Within PBEsol, Zn2SSe (P-4m2) (+2.25% biaxial strain in the (001) plane, other dimensions held) is found to have an energy relative to the unstrained structure of 8.216 meV atom⁻¹ and an average in-plane stress (tensile positive) of 3.200 GPa.

orthorhombic Cs2ZnS2 (No. 72) ((001) in-plane biaxial strain of +4.5%, no out-of-plane cell relaxation) was studied in LDA, where its calculated band gap equals 2.34 eV.

monoclinic Ga3AlPAs3 (No. 6) was studied in HSE06, where its calculated smallest direct gap equals 1.943 eV.

Measurements on MoS2 (P-3m1) find a = 3.19, c = 5.945 Å (1T, single crystal, single-crystal X-ray diffraction). Measurements on MoS2 (hexagonal, P63/mmc) find a density of 4900 kg/m³ (natural molybdenite). 1T-MoS2 (P-3m1) was studied in PBE+D3(BJ), where its density equals 5.263 g/cm3, its mean NN distance equals 2.415 Å, its cell length a equals 3.173 Å, its c-axis lattice parameter equals 5.791 Å and its shortest distance between molybdenum and a neighbouring atom equals 2.415 Å.